At the HSE level, an intact Ge-Si bond near the SiO2/Ge interface on the (001) face (interface 2, depth 0.2 Å into a-SiO2, CN(Ge) = 2, CN(O) = 1, CN(Si) = 1) (remark: one site in one model; one charge is only metastable; includes a wider rearrangement of the stack; the defect moves or rebonds away from this site; not converged with the cell's size; this method missed its lab check) shows a (+2/+1) charge transition level above the Ge VBM of -0.10 eV, a thermodynamic transition level (+2/+1), energy below the conduction band minimum of Ge of 0.76 eV, an ε(+2/+1) − E_VBM, a-SiO2 of 3.66 eV and a (+2/+1) charge transition level below the CBM of amorphous SiO2 of 3.81 eV.
According to HISS, a Ge vacancy near the interface of Al2O3 on Ge(001) (7.6 Å into the Ge from interface 1, the upper (001) face of Ge against Al2O3, at a site bonded to 4 Ge) (remark: one site in one model; a nearby site is lower; a lower state of another sort isn't counted; not converged with the cell's size; the same calculation in HSE06 missed its lab check) has a (-2/-3) charge transition level above the Ge VBM of 0.77 eV.